{"formula": "vapor-phase elimination of atomic Cl from SbOCl2 to give SbOCl", "xc": "CCSD(T)//ωB97X-D3(BJ)", "remark": "not checked against measurements", "energy required to break the bond at T = 0 K [eV]": 1.55}
{"formula": "the reaction CH3CHCH* → CH3CCH* + H* on Ru(10-11)", "xc": "rev-vdW-DF2", "C–H distance in the transition state, breaking bond [Å]": 1.44, "ν‡ (magnitude of the imaginary frequency, fixed slab) [cm-1]": 749, "transition-state net Bader charge of the adsorbate [e]": -0.51, "ZPE correction to E_a,fwd [eV]": -0.14}
{"formula": "a-In–Ga–Zn–O with cation ratio In:Ga:Zn = 5:1:3", "case": "In atom (neighbours O at 2.15, 2.15, 2.17, 2.21, 2.22 and 2.44 Å; nearest metal In at 3.24 Å; 2.68 Å from the defect) at interstitial H (charge +1; as a hydroxyl; nearest metals Zn at 2.3 Å, In at 2.6 Å, In at 2.7 Å, In at 2.7 Å and Zn at 3.0 Å)", "xc": "DFT-r2SCAN", "remark": "such values missed their lab check, which had only other elements; a learned potential made the glass", "nuclear quadrupole interaction constant C_Q(¹¹⁵In) [MHz]": 78, "quadrupole asymmetry parameter η": 0.31}
{"formula": "non-crystalline In-Zn oxide of metal composition In:Zn = 2:1", "case": "O atom (bonded to 3 In; 2.96 Å from the defect) at an O vacancy (charge 0; the missing O was bonded to 3 In; nearest metals In at 1.7 Å, In at 1.8 Å, In at 2.8 Å, In at 3.3 Å and In at 3.7 Å)", "xc": "LAK on r²SCAN geometries", "remark": "such values missed their lab check; a learned potential made the glass", "¹⁷O quadrupolar coupling constant C_Q [MHz]": -5.18}
{"formula": "gas-phase reaction SbH2 → SbH + H", "xc": "a collision-limit estimate on CCSD(T)//PBE0-D3(BJ)", "remark": "not checked against measurements", "upper bound on log10(k∞/s⁻¹) at 200 °C": -12.9, "upper bound on log10(k∞/s⁻¹) at 300 °C": -7.9, "upper bound on log10(k∞/s⁻¹) at 400 °C": -4.4}
{"formula": "(2×1) phase of H-capped Si(001)", "case": "reaction GeCl2(g) + H* → GeHCl2* (insertion in a surface bond) at a surface Si atom, 2.36 nm² supercell", "xc": "transition-state theory on HSE06-D3(BJ)//r²SCAN+rVV10 with a ωB97M-V cluster correction", "remark": "not checked against measurements", "log10 of the reaction rate per free site (s⁻¹) from the gas phase at 1 Torr and 400 °C": -4.5, "log10 of the reaction rate per free site (s⁻¹) from the gas phase at 1 Torr and 600 °C": -3.1, "log10 of the reaction rate per free site (s⁻¹) from the gas phase at 1 Torr and 800 °C": -2.2, "log10 of the reaction rate per free site (s⁻¹) from the gas phase at 1 Torr and 1000 °C": -1.6, "log10(k/s⁻¹) from the adsorbed state at 400 °C": 2.8, "log10(k/s⁻¹) from the adsorbed state at 600 °C": 5.0}
{"formula": "Si2N2O in the amorphous state", "case": "one triplet O2 molecule, at the bottleneck in one periodic cell, closest contact 1.99 Å between O of the gas and Si of the glass, opening centred 1.92 Å from the nearest atom of the undisturbed structure", "xc": "PBE0-D3(BJ) on r²SCAN+rVV10 geometries", "remark": "not checked against measurements; a learned potential made the glass; the search can miss sites where the gas takes an electron or reacts; for the intact gas, which may also react with the glass; the gas reacts beyond the saddle; the gas is partly an ion, which semilocal DFT favours; some of the gas's spin passes to the glass", "activation energy for permeation, from the gas phase to the top of the easiest path through the glass [eV]": 2.80, "overall diffusion barrier along the optimal minimum-energy path (MEP) through the glass, referenced to the lowest-energy site [eV]": 3.06}
{"formula": "unterminated a-Al2O3 slab", "case": "etch step HBr(g) → Br (on 1 Al) + H (on 1 O) (HBr splitting its H-Br bond, starting over Al and O), 1.11 nm² surface cell", "xc": "rev-vdW-DF2//r²SCAN+rVV10", "remark": "not checked against measurements; one patch of a glass that a learned potential made", "E_ads of the reactant (negative if bound) [eV]": -0.55, "energy of reaction (infinitely separated reactants to product) [eV]": -2.20}
{"formula": "gas-phase reaction SeF2 + NH3 → SeF(NH2) + HF", "xc": "transition-state theory on CCSD(T)//PBE0-D3(BJ)", "remark": "not checked against measurements; the barrier from the reactants' complex may be much higher", "lg(k′/s⁻¹) at 200 °C and 100 Pa coreactant partial pressure, pseudo-first-order": -8.8, "lg(k′/s⁻¹) at 300 °C and 100 Pa coreactant partial pressure, pseudo-first-order": -6.9, "lg(k′/s⁻¹) at 400 °C and 100 Pa coreactant partial pressure, pseudo-first-order": -5.5}
{"formula": "gas-phase dissociative electron attachment e⁻ + HfF3(NMe2) → HfF2(NMe2) + F⁻", "xc": "PBE0-D3(BJ)//ωB97X-D3(BJ)", "remark": "not checked against measurements", "thermochemical reaction threshold ΔE(0 K) [eV]": 3.48}
{"formula": "HfO2/SiO2/Si(001) stack with La doping in the dielectric", "case": "Si atom (bonded to 3 Si at 2.35 to 2.40 Å; 0.0 Å from the defect's centre; 0.4 Å into the Si from the Si/SiO2 interface at the channel's upper face) at a Si dangling bond (backed by three Si) (charge -1; 0.4 Å into the Si from the Si/SiO2 interface at the channel's upper face) in a stack", "xc": "DFT-HSE06", "remark": "one small model of the interface", "IAO-derived net atomic charge q(Si) in the ground state [e]": -0.32}
{"formula": "low-density amorphous structure of InGaZnO4 at 4.75 grams per cubic centimetre", "case": "O atom (bonded to 1 In, 1 Ga and 1 Zn; 3.91 Å from the defect) at interstitial H (charge +1; as a hydroxyl; nearest metals Zn at 2.4 Å, Ga at 2.5 Å, Zn at 2.7 Å, Zn at 3.3 Å and Zn at 3.3 Å)", "xc": "DFT-r2SCAN", "remark": "not checked against measurements; a learned potential made the glass; includes a lasting rearrangement of the glass; without the cell's charged background, about 0.2 eV higher per unit of positive charge; with the core hole its sign may differ", "initial-state chemical shift of the O 1s binding energy from its mean in the defect-free film [eV]": 0.22, "O 1s binding energy shift without final-state effects, relative to the same atom in the absence of the defect [eV]": 0.20}